At the HSE06-D3(BJ)//r2SCAN+rVV10 level, tetrakis(dimethylamido)hafnium adsorbed on a full inhibitor layer of butyltrihydroxysilane (bound by Si(nBu)(OH)3 + OH* → SiC4H11O3* + H2O; 4.2 per nm²), less one molecule per cell, on a-HfO2 with a surface OH coverage of 6.7 per nm² (1.19 nm² of surface per supercell) (remark: not checked against measurements; one patch of a glass that a learned potential made; the reference layer relaxed to a lower form) shows an adsorption energy for molecular (undissociated) adsorption, negative if favourable of -0.98 eV.